Simulation summary

Calculations on W vacancy in Cu6SnWSe8 [F-43m] with HSE06 yield a (0/1-) acceptor level above the valence band of 0.44 eV and a (0/1-) acceptor level below the conduction band of 0.62 eV.

With r2SCAN+rVV10 with HSE06 band edges, we obtain for Al-site Mn in K₃Al₂As₃ [P2₁/m, monoclinic] a (1+/0) donor level above the valence band of 0.20 eV and a (1+/0) donor level below the conduction band of 1.89 eV.

With DD-RSH-CAM, we obtain for Te vacancy in Nb3Sb2Te5 [I-43m] (site 8c at 0.34 0.34 0.34) a (1-/2-) double acceptor level above the valence band of 0.92 eV, a (1-/2-) double acceptor level below the conduction band of 0.18 eV, a (2-/3-) triple acceptor level above the valence band of 1.03 eV and a (2-/3-) triple acceptor level below the conduction band of 0.07 eV.

With DD-RSH-CAM, we obtain for Cl on Se's site in BaB2Se6 [Cmce] (site 16g at 0.21 0.19 0.59) a (1+/0) donor level above the valence band of 1.30 eV, a (1+/0) donor level below the conduction band of 1.92 eV, a (0/1-) acceptor level above the valence band of 1.34 eV and a (0/1-) acceptor level below the conduction band of 1.88 eV.

Calculations on interstitial S in chalcopyrite AgGaS2 [I-42d] with HSE06 yield a (1+/0) donor level above the valence band of 0.42 eV and a (1+/0) donor level below the conduction band of 1.83 eV.

Calculations on Mg-site Al in MgTa₂O₆ (magnesium tantalate) [Pbcn, orthorhombic] with HSE06 yield a (1+/0) donor level above the valence band of 5.11 eV and a (1+/0) donor level below the conduction band of 0.64 eV.

Calculations on S-site F in NbS₃ (niobium trisulfide) [P2₁/c, monoclinic] (4e (0.13, 0.07, 0.92)) with r2SCAN+rVV10 with HSE06 band edges (remark: further charges may be stable) yield a (0/1-) acceptor level above the valence band of 0.79 eV and a (0/1-) acceptor level below the conduction band of 0.31 eV.

With r2SCAN with HSE06 band edges, we obtain for Bi-site Mg in KBi₄F₁₃ [I4̄, tetragonal] (remark: further charges may be stable) a (0/1-) acceptor level above the valence band of 1.57 eV and a (0/1-) acceptor level below the conduction band of 5.03 eV.

Calculations on the H-N pair (Hᵢ–N_{O}) in hexagonal lanthanum oxide with HSE06 (remark: N_O–H_i(+5) may not be converged; the host may rearrange around N_O–H_i(+2)) yield a (5+/2+) transition level above the valence band of 1.53 eV and a (5+/2+) transition level below the conduction band of 3.78 eV.

Calculations on Sr on Ag's site in AgCuHgSiSe4 [I-4] with r2SCAN with HSE06 band edges (remark: further charges may be stable) yield a (1+/0) donor level above the valence band of 0.84 eV and a (1+/0) donor level below the conduction band of 0.01 eV.

With r2SCAN, we obtain for the vacancy-S pair (V_{Ga}–S_{As}) in zinc-blende gallium arsenide [F4̄3m, cubic] a (0/1-) acceptor level above the valence band of 0.10 eV and a (1-/2-) double acceptor level above the valence band of 0.34 eV.

With r2SCAN, we obtain for the Ta-Al pair (Ta_{Hf}–Al_{Hf}) in monoclinic hafnium oxide a (1+/0) donor level above the valence band of -0.01 eV, a (0/1-) acceptor level above the valence band of 4.13 eV and a (1-/2-) double acceptor level above the valence band of 4.56 eV.